Calculated properties

| Formula | Space group | Theory | Compression modulus [GPa] | observed |
|---|---|---|---|---|
| Pb3Cd2Te5 (lead cadmium telluride) | C2/m, No. 12 | PET-OMAD-S (machine-learned potential) | 44 | - |
| LaNO4 | I41/amd | MACE-MPA-0 (machine-learned potential) | 90 | - |
| Ag2ZnSnO4 (silver zinc tin oxide) | C2/m, No. 12 | DFT-PBE | 109 | - |
| Ba2Se3S | Pc, No. 7 | DFT (LDA) | 40 | - |
| Ba2Ti2S5O | I4/mmm, No. 139 | MACE-MPA-0 (machine-learned potential) | 77 | - |
| Ga5As4Sb | R3m, No. 160 | MACE-MPA-0 (machine-learned potential) | 56 | - |
| In2GaPAs2 | Imm2, No. 44 | MACE-MPA-0 (machine-learned potential) | 59 | - |
| K2AlInTe4 (potassium aluminum indium telluride) | I-42m, No. 121 | PET-OMat-S+D3(BJ) (machine-learned potential) | 21 | - |
| Ti4CN3 | C2/m | PET-OMat-S (machine-learned potential) | 262 | - |
| AlB2P2As | Imm2, No. 44 | PET-OMat-S+D3(BJ) (machine-learned potential) | 118 | - |
| ZnCdS2 | P-4m2 | Stillinger-Weber (force field) | 74 | - |
| HfZr2S6 (hafnium zirconium sulfide) | C2/m, No. 12 | PBE+D3(BJ) | 40 | - |
| Ti5NbRu6 intermetallic | I4/mmm, No. 139 | SevenNet-0 (machine-learned potential) | 215 | - |
| FeAl2F9 (iron aluminum fluoride) | P-3m1, No. 164 | SevenNet-0 (machine-learned potential) | 101 | - |
| Ca6SiGeN2 | Fm-3m, No. 225 | DFT (LDA) | 67 | - |
| Fe2MoNi2 intermetallic | C2/m, No. 12 | PET-OMat-S (machine-learned potential) | 190 | - |
| W2MoSi4Ge2 | C2, No. 5 | PET-MAD-S 1.6+D3(BJ) (machine-learned potential) | 193 | - |
| Sc3InN4 (scandium indium nitride) | Pm-3m, No. 221 | PET-MAD-S 1.6 (machine-learned potential) | 197 | - |
| TiSn2S6 (titanium tin sulfide) | C2/m, No. 12 | PET-OMat-S+D3(BJ) (machine-learned potential) | 40 | - |
| Cd2ZnSeTe2 | Imm2, No. 44 | PET-OMat-S (machine-learned potential) | 40 | - |
| Y3Si2I | P-3m1, No. 164 | DFT-PBEsol | 50 | - |
| NbMoN2 (niobium molybdenum nitride) | P-6m2, No. 187 | PET-MAD-S 1.6 (machine-learned potential) | 256 | - |
| Ti2GaAl intermetallic | Pmmm, No. 47 | PET-OMat-S (machine-learned potential) | 108 | - |
| galena (lead sulfide) | - | DFT-PBE | 52 | bulk modulus 52.88 GPa (galena, 298 K) |
| Sr4Se3S | Pm-3m, No. 221 | DFT-PBE | 43 | - |
| BaSrBi intermetallic | Imm2, No. 44 | PET-MAD-S 1.6+D3(BJ) (machine-learned potential) | 26 | - |
| Ni3RhCu2Al2 intermetallic | Fmm2, No. 42 | PET-OMat-S (machine-learned potential) | 166 | - |
| In2GaAlP4 | Pmm2 | PET-OMat-S (machine-learned potential) | 69 | - |
| Rb3Ag2AuC6N6 | P-1 | PET-OMat-S (machine-learned potential) | 10 | - |
| Sc3InGa2N6 (scandium indium gallium nitride) | C2, No. 5 | PET-OMat-S+D3(BJ) (machine-learned potential) | 204 | - |
| Sn2Si3C2Ge3 | R3m | PET-MAD-S 1.6 (machine-learned potential) | 86 | - |
| In6P4SbAs | C222, No. 21 | DFT-PBEsol | 59 | - |